First-principles data

Task: estimate the r²SCAN+SOC + a Boltzmann size-effect model result for SrNi2Ge in P6_3/mmc, hexagonal (single-crystalline, specularity parameter p = 0, average over crystal orientations) (remark: not checked against measurements; its bulk resistivity comes from a calculation that missed its lab check).
Answer: film resistivity ρ at t = 5 nm, T = 295 K 85.3 uOhm cm, film resistivity ρ at t = 10 nm, T = 295 K 61.6 uOhm cm, film resistivity ρ at t = 20 nm, T = 295 K 49.0 uOhm cm and film resistivity ρ at t = 50 nm, T = 295 K 41.7 uOhm cm

Q: What does scalar-relativistic r²SCAN give for a two-atom system of uncharged Rb and Te in free space (lowest state identified, spin-unrestricted SCF)?
A: The N↑ − N↓ at 2.2 Å separation is 1, the N↑ − N↓ at 2.4 Å separation is 1 and the N↑ − N↓ at 2.6 Å separation is 1.

Task: estimate the HSE06 (partly with r²SCAN force constants) + T-matrix and Boltzmann transport result for cobalt substituting for indium (CoIn) in bixbyite diindium trioxide (In position of site symmetry S6, charge state 0, defect density 1E20/cm³) (remark: the same calculation in r2SCAN missed its lab check).
Answer: κ_L at 200 K 20.4 W/m-K, κ_L at 400 K 8.95 W/m-K and κ_L at 600 K 6.05 W/m-K

Q: What does r²SCAN+rVV10 give for the reaction Si-C + NH3 → Si-NH2 + H-C of one molecule with one Si-C bond in amorphous SiOCN with 11% H (modelled as Si40O40N18C10H14) (at one 1.98 Å bond picked for a low transition state and for a low product, with the attacked Si bonded to 2 O, 1 N and 1 C, and the leaving C to 2 H and 2 Si at angles of 97°, 109° and 140° to the bond, with the molecule beside it, before it reacts) (remark: the glass is a bond-switching model; other bonds change too)?
A: The net atomic charge on the attacked Si (Bader) is 3.02 e, the Bader charge on the leaving C atom is -1.32 e, the Bader charge q of the N from the incoming molecule is -1.39 e and the q_Bader(transferred H) is 0.47 e.

Task: estimate the rev-vdW-DF2 result for the Mo(CH2CHCHCH2)3 + O → Mo(CH2CHCHCH2)2 + CH2CHCH(CH2)O reaction with all species adsorbed on Mo(110) (remark: this method puts whole depositions too far uphill).
Answer: energy change of the surface reaction, each species adsorbed on its own 1.00 eV

Q: What does a collision-limit estimate on CCSD(T)//PBE0-D3(BJ) give for the gas-phase reaction SbH2(SH) → SbH2 + SH (remark: not checked against measurements)?
A: The upper bound on log10(k∞/s⁻¹) at 200 °C is -9.8, the upper bound on log10(k∞/s⁻¹) at 300 °C is -5.1 and the upper bound on log10(k∞/s⁻¹) at 400 °C is -1.9.

Q: What does harmonic transition-state theory on r²SCAN+rVV10//rev-vdW-DF2 give for CCHCHO* → CCHCO* + H* on Ir(111) (remark: the same calculation in rev-vdW-DF2 missed its lab check on barriers)?
A: The log10(k_1/s⁻¹), forward step, T = 200 °C is 7.5, the log10(k_1/s⁻¹), forward step, T = 300 °C is 8.5, the log10(k_1/s⁻¹), forward step, T = 400 °C is 9.3 and the log10 of the reverse rate constant in s⁻¹ at 300 °C, per site at unit coverages is 6.3.

Task: estimate the ωB97M-V/SMD//B3LYP-D4 with no outer waters result for [Cu(C6H5N3)(H2O)2]+ in water (distorted T-shaped, singlet, ligand bound by 1 ring N, protonated at ring N; ligand, in any protonation state: benzotriazole).
Answer: HOMO energy -8.990 eV, LUMO level (possibly a diffuse orbital) 0.263 eV, gas-to-solution transfer energy (continuum solvent model) -244.9 kJ/mol and dipole moment μ about the centre of mass 3.68 D

Task: estimate the rev-vdW-DF2 result for the reaction 2 IrF6(g) + 15 AlH(CH3)2(g) → Ir2Al9(s) + 6 Al(CH3)F2(g) + 9 CH3(g) + 15 CH4(g) (remark: this method missed its lab check, putting depositions too far uphill).
Answer: electronic energy of reaction -34.75 eV, Gibbs free energy of reaction at 200 °C and 1 bar partial pressure of each gas -39.46 eV, Gibbs free energy of reaction at 300 °C and 1 bar partial pressure of each gas -40.61 eV and Gibbs free energy of reaction at 400 °C and 1 bar partial pressure of each gas -41.70 eV

Q: What does PBE0-D3(BJ)//ωB97X-D3(BJ) give for the gas-phase dissociation Co(OMe) → Co + OCH3 (remark: not checked against measurements; a ground state's spin is unsure)?
A: The dissociation energy at 0 K is 2.79 eV.

Task: estimate the HSE06 on r²SCAN geometries result for the γ-line for a rigid shift of 1/2[110] on the (001) plane of CdS (cadmium monosulfide) in F-43m, cubic (slip between atomic layers separated by 1.47 Å) (remark: not checked against measurements).
Answer: unstable stacking fault energy γ_usf with in-plane relaxation also allowed 1228 mJ/m²

Q: What does CCSD(T)//ωB97X-D3(BJ) give for Nb(OH)3(g) dissociating to Nb(OH)2(g) and OH(g) (remark: not checked against measurements; a ground state's spin is unsure)?
A: The dissociation energy at 0 K is 4.59 eV.